Computed values

We ran HSE06+BSE on ScTlSnBr6 in P312 and found that its lowest direct exciton binding energy is 0.900 eV, its lowest dipole-allowed exciton energy is 2.708 eV and its real part of the complex refractive index at 589 nm with excitonic effects is 2.459.
We ran HSE06+BSE on GaNbO4 in F-43m (-0.75% uniaxial strain along [110]) and found that its lowest direct exciton binding energy is 2.550 eV, its lowest dipole-allowed exciton energy is 4.267 eV and its real part of the complex refractive index at 589 nm with excitonic effects is 1.678.